tetragonal zirconium oxide
functional: rigid-ion Morse (force field)
remark: doubtful
energy relative to the Pca21 structure: 17.92 meV/atom

orthorhombic-I hafnium dioxide (#61)
functional: MACE-MPA-0 (machine-learned potential)
energy relative to the Pca21 structure: -16.67 meV/atom